Calculated properties

Formula	Case	Method	Remark	Nearest-neighbor V–P distance (4 P atoms) [Å]	V–P stretching force constant for the 4 nearest P neighbors [eV/Å²]
GaP (gallium monophosphide)	vanadium-on-Ga substitution, neutral, 2 unpaired electrons	DFT-PBEsol	from a small supercell, whose images affect the defect strongly	2.34	8.0